DFT results

## CaCdOS (P63mc), +0.5% uniaxial strain along [0001]
DFT-r2SCAN results
mean electron mass: 0.29 m_e

## Ca$_{2}$MnS$_{3}$ (C2/m)
DFT-PBEsol results
largest spin moment on one atom: 4.222 μB

## CoVO$_{4}$ (Cmmm), -2% biaxial strain in the (100) plane
DFT-r2SCAN results
lattice constant a: 6.218 Å
lattice constant b: 6.122 Å
lattice constant c: 2.772 Å
density: 5.473 g/cm³
mean distance to the nearest neighbour: 1.844 Å
shortest distance from O to its first shell of neighbours: 1.833 Å

## AlN (Fm-3m), +1.5% uniaxial strain along [001], other dimensions held
TASK results
hole mass (harmonic mean over directions): 0.615 m_e

## CuInSiTe4 (I-4)
WC results
hole mass (harmonic mean over directions): 0.240 m_e

## C26H18N4Ni (Cmc21), at 6 GPa
DFT-HSE06 results
mean electron mass: 1.51 m_e

## MgRhNiIn (F-43m)
PBEsol+DMFT results
largest lasting moment of a d shell in the paramagnet: 0.101 μB
largest instantaneous moment of a d shell: 1.061 μB
mass enhancement of the quasiparticles: 1.278

## GaAl$_{3}$P$_{3}$As (Pm)
DFT-r2SCAN results
volume: 21.0 Å³/atom

## V$_{4}$InAlC$_{2}$ (P-6m2), at 6 GPa
PBEsol+DMFT results
largest lasting moment of a d shell in the paramagnet: 0.171 μB
largest instantaneous moment of a d shell: 1.805 μB
mass enhancement of the quasiparticles: 1.215

## rock-salt InP, at 1 GPa
DFT-r2SCAN results
lattice constant a: 5.475 Å
density: 5.901 g/cm³
mean distance to the nearest neighbour: 2.737 Å
mean distance from the P site to its 6 nearest neighbours: 2.737 Å
observed: InP (F-43m) at ambient pressure: density 4.79 g/cm³ (theoretical density)

## PbSr$_{2}$RhO$_{5}$ (Immm)
OFR2 results
remark: doubtful: it includes the strain energy of another functional's geometry
energy of formation: -1.83 eV/atom

## C$_{12}$H$_{24}$P$_{2}$Te$_{2}$ (P-1)
MS-PBEl results
remark: doubtful: it includes the strain energy of another functional's geometry
energy of formation: -0.07 eV/atom